Calculated properties

With r2SCAN+rVV10, we obtain for the band of the O-H stretch of weakly hydrogen-bonded OH bonded to Si (the lower in wavenumber of 2 such; 2 modes per cell) at the reacting site before the step O-H* + HfCl4 → O-HfCl3* + HCl on α-cristobalite SiO2(101) with 4.9 single silanols per nm² (1.6 nm² cell) (remark: such values missed their lab check in r2SCAN+rVV10; rough for a hydrogen-bonded group) an anharmonic wavenumber (Morse estimate) of 3499 cm-1.